DFT results

HSE06+D3 run on CdCl2-type cobaltous chloride (remark: D3 may have made this false) finished: formation enthalpy = -1.34 eV/atom; vs lab value: formation enthalpy = -77.8 kcal/mol (298 K)